DFT results

hydroxylated α-Al2O3(0001), with 15.3 bridging OH per nm², reaction O-H* + GeBr4 → O-GeBr3* + HBr (first ligand exchange), 1.37 nm² cell / r²SCAN+rVV10 (remark: not checked against measurements) / E(pre-reaction complex) − E(surface) − E(gas-phase reactant): -0.55 eV / reaction energy from separated reactants to separated products: 0.32 eV / reaction energy from separated reactants to separated products at the most favorable site found: -0.04 eV
Si4O5N2 (amorphous), reaction Si-O + HBr → Si-Br + H-O of one molecule with one Si-O bond, at one 1.61 Å bond picked as typical, with the attacked Si bonded to 3 O and 1 N, and the leaving O to 2 Si at an angle of 149° to the bond / PBE0-D3(BJ) on r²SCAN+rVV10 geometries (remark: a learned potential made the glass; the attacked bond doesn't fully break) / calculated electronic gap of the cell at k = 0 in the transition state (TS): 5.69 eV / calculated supercell band gap at Γ in the product state: 5.97 eV
RhCl(CO)2* → RhCl(CO)* + CO* over RhAl(110) terminated by Al and Rh, CH3 precoverage 5.9 nm⁻², 1.01 nm² cell / r²SCAN+rVV10//rev-vdW-DF2 (remark: the same calculation in rev-vdW-DF2 missed its lab check on clean surfaces' barriers) / transition-state destabilisation relative to the clean surface, both energies referenced to the gas (positive = less stable): 0.81 eV
Mo3Al (Pm-3n, cubic), vacancy-mediated migration of Ca, on Mo's site, paired with a vacancy of Mo, rich limits set by the pure elements or spontaneous vacancies, ignoring other compounds / PBEsol on r²SCAN geometries (remark: the same calculation in r2SCAN missed its lab check; an upper bound; diffusion in real samples may be far faster) / activation energy of diffusion with equilibrium vacancies, Mo-rich: 6.07 eV / activation energy of diffusion with equilibrium vacancies, Al-rich: 5.75 eV
aqueous [Hf(C2O4)3(H2O)2]²⁻, square antiprismatic, singlet, ligand bound by 6 carboxyl O; ligand, in any protonation state: oxalate / B3LYP-D4/C-PCM with no outer waters / harmonic wavenumber of the highest-frequency mode: 3822 1/cm
α-cristobalite SiO2(101) slab bearing 4.9 single silanols (≡Si-OH) per square nanometer of surface, band of the bend of OH bonded to Si (mixed with the Si-O stretch of OH bonded to Si; the lower in wavenumber of 2 such; one mode per cell) at the reacting site before the step O-HfCl3* + tBuOH → O-HfCl2(OtBu)* + HCl (earlier: HfCl4 binds at O-H and loses Cl as HCl), 1.6 nm² cell / GGA-PBEsol (remark: not checked against measurements; rough, from few k-points) / in-plane IR intensity per cell (x + y): 11 km/mol
ferroelectric LiNbO3 (R3c), Pd on Li's site / HSE (remark: this charge state isn't settled) / shortest Pd–O bond length, q = +5: 1.94 Å / off-centre displacement of the Pd atom at charge +5: 0.31 Å / shortest Pd–O bond length, q = +4: 1.94 Å / off-centre displacement of the Pd atom at charge +4: 0.27 Å / shortest Pd–O bond length, q = +3: 1.97 Å / off-centre displacement of the Pd atom at charge +3: 0.25 Å
α-quartz germanium(IV) oxide (P3_121, trigonal), N-on-O substitution (NO), net spin 2 μB at charge +1 and 1 μB at charge 0 / DD-r²SCAN (remark: the same atoms are lower as another defect; such values missed their lab check) / vertical emission energy for radiative electron capture at charge state +1: 3.29 eV / Franck-Condon photoionization energy for electron release from charge 0: 6.68 eV / vertical luminescence energy for valence-band hole capture, initial defect charge 0: 1.14 eV / optical ionization energy (vertical) for hole detrapping from charge +1: 4.53 eV